{"compound": "β-Si3N4(0001) (6.0 NH2/nm², 6.0 NH/nm²)", "system": "N atom (in a molecule with no bond to the surface; bonded to H, C and Si; one of 2 alike) of intact adsorbed SiH2(NHtBu)2, coverage 0.67 per nm²", "method": "r²SCAN ΔSCF on r²SCAN+rVV10 geometries", "remark": "its lab check passed, but had no case like this", "core-level N 1s binding energy (from the vacuum level of the adsorbate-free surface, calibrated to one measured line) [eV]": 402.19, "core-level N 1s binding-energy shift (relative to the substrate's own line) [eV]": 1.77, "initial-state part of the N 1s shift (relative to the substrate's own line) [eV]": 1.01, "final-state (screening) part of the N 1s shift (relative to the substrate's own line) [eV]": 0.76}
{"compound": "bare Mo(110)", "system": "N atom (in C10H24N3W; bonded to C and W, and to Mo of the surface) of reacted W(NtBu)2(NMe2)2 (split into C10H24N3W (on Mo) and C2H6N (on Mo)), coverage 0.65 per nm²", "method": "r²SCAN ΔSCF on r²SCAN+rVV10 geometries", "remark": "its lab check passed, but had no case like this; other products may be lower", "core-level N 1s binding energy (from the Fermi level, calibrated to one measured line) [eV]": 397.29}
{"compound": "amorphous layers of HfO2 and SiO2 between TiN(001) contacts with 1.7 × 10¹⁴ cm⁻² of additional oxygen", "system": "added N atom (bonded to 1 Si at 1.67 Å and 1 Ti at 1.72 Å with an angle of 157°; 2.1 Å into the amorphous SiO2 from the electrode's outer plane) at N on O's site (2.1 Å into the amorphous SiO2 from the electrode's outer plane) in a stack", "method": "r²SCAN ΔSCF", "remark": "atoms' shifts narrowly missed their lab check; one small model of the interface; the stack has a lower, rebuilt form", "core-level N 1s binding energy (from the Fermi level, calibrated to one measured line) [eV]": 395.23, "core-level N 1s binding-energy shift (relative to the mean line inside the electrode without the defect) [eV]": -1.95}
{"compound": "bare Si0.5Ge0.5(100), with buckled dimers (p(2×2))", "system": "N atom (bonded to 2 C and Hf; one of 2 alike) of intact adsorbed HfCp(NMe2)3, coverage 0.82 per nm²", "method": "r²SCAN ΔSCF on r²SCAN+rVV10 geometries", "remark": "its lab check passed, but had no case like this; one random arrangement of the alloy; partly dissociated, with a bond stretched by over 18%; at best metastable, as a reacted form is lower", "core-level N 1s binding energy (from the vacuum level of the adsorbate-free surface, calibrated to one measured line) [eV]": 402.58}